amorphous Ga-Zn oxide (Ga:Zn = 2:1), Ga atom (with a share of the trapped electrons; neighbours O at 1.88, 1.93 and 1.95 Å; nearest metal Zn at 2.42 Å; 2.78 Å from the defect) at interstitial H (charge -1; as a hydroxyl; nearest metals Ga at 2.4 Å, Ga at 2.6 Å, Ga at 2.8 Å, Ga at 2.9 Å and Ga at 3.1 Å)
functional: r2SCAN
remark: not checked against measurements; a learned potential made the glass; metals trap two of the electrons; without the cell's charged background, about 0.2 eV higher per unit of positive charge; with the core hole its sign may differ
initial-state Ga 1s core-level binding energy shift relative to the Ga average in the defect-free film: -0.54 eV
Ga 1s BE shift (initial state only, same atom, defective minus pristine): -0.58 eV

monoclinic ZrO$_{2}$ in P2$_{1}$/c, monoclinic, Sr substituting for Zr (Sr$_{\mathrm{Zr}}$), total magnetic moment 1 μB for q = -1 and 0 μB for q = -2
functional: DD-r²SCAN
remark: one charge is never the lowest (negative U)
configuration-coordinate difference ΔQ between the q = -1 and q = -2 equilibrium geometries: 2.93 amu^½ Å
maximum atomic displacement between charge states -1 and -2: 0.29 Å